Calculated properties

Sc-Mg-Ag compound Sc3Mg3Ag2 (Pmmm) / DFT-r2SCAN / scandium 3d occupation number per atom 2.0 / occupied Sc 3d band centre relative to EF -1.22 eV / silver 4d occupation number per atom 9.8 / occupied Ag 4d band centre relative to EF -5.11 eV
Ta2PdPt6 (C2/m) / DFT-r2SCAN / tantalum 5d occupation number per atom 3.8 / occupied Ta 5d band centre relative to EF -3.76 eV / palladium 4d occupation number per atom 9.2 / occupied Pd 4d band centre relative to EF -3.88 eV / platinum 5d occupation number per atom 8.9 / occupied Pt 5d band centre relative to EF -3.79 eV
HgMn(SeO4)2 (C2/m) / r2SCAN+U / mercury 5d occupation number per atom 9.9 / band center ε_5d − E_VBM of occupied Hg states -5.64 eV / manganese 3d occupation number per atom 5.1 / band center ε_3d − E_VBM of occupied Mn states -2.09 eV / selenium 4p occupation number per atom 1.4 / band center ε_4p − E_VBM of occupied Se states -6.71 eV
Zr-Pd-Ga compound ZrPd8Ga2 (C2/m) / DFT-r2SCAN / zirconium 4d occupation number per atom 2.7 / occupied Zr 4d band centre relative to EF -3.06 eV / palladium 4d occupation number per atom 9.3 / occupied Pd 4d band centre relative to EF -2.98 eV / gallium 4s occupation number per atom 1.1 / occupied Ga 4s band centre relative to EF -7.07 eV